WC gives the (001) surface of ScInZnSe3 (P21/m) (9.7 Å film) (remark: doubtful: it includes the strain energy of another functional's geometry) a surface energy γ of 0.44 J/m2.
HSE06 predicts that CaPb (P4/mmm, no. 123) has a DOS near E_F (about ±0.2 eV) of 0.314 states/eV per atom.